DFT results

Task: estimate the r²SCAN result for Y2PtSn in P21/m.
Answer: number of electrons in occupied 4d states per Y atom 1.9, EF-referenced center of mass of the occupied Y 4d partial DOS -2.37 eV, number of electrons in occupied 5d states per Pt atom 9.0, EF-referenced center of mass of the occupied Pt 5d partial DOS -3.51 eV, number of electrons in occupied 5s states per Sn atom 1.4 and EF-referenced center of mass of the occupied Sn 5s partial DOS -7.60 eV

Q: What does r²SCAN give for Pd8Al17Si4 in #88?
A: The elastic tensor component C16 is 6.9 GPa.

Q: What does r²SCAN give for ScPd8Sb2 in Immm?
A: The computed bandgap is 0.00 eV.

Q: What does r²SCAN give for Ag4Au3 in #71?
A: The imaginary part of the dielectric constant due to interband transitions at 3 eV is 5.3 and the imaginary part of the dielectric constant due to interband transitions at 5 eV is 4.4.